LaCuAl5 (space group P4/mmm, #123); r2SCAN+SOC; volume per atom 19.1 Å3/atom
BaSr3AsSbBr2 (space group Pm, #6); DFT-PBEsol (remark: doubtful); static relative permittivity 14.2